Calculated properties

We ran HSE06 on a Ga dangling bond (backed by three N) with the Ga replaced by Mg, near the interface of Si<sub>3</sub>N<sub>4</sub> on the polar faces of Al<sub>0.25</sub>Ga<sub>0.75</sub>N (0.6 Å into the Al0.25Ga0.75N from interface 1, the metal face, (0001), of Al0.25Ga0.75N against Si3N4) (remark: one site in one model; a hybrid's energy for a metal is a doubtful reference; not checked against measurements) and found that its passivation reaction energy (negative if exothermic) exchanging atoms with hcp Mg and α-Ga (Fermi level at mid-gap of Al0.25Ga0.75N) is -0.70 eV.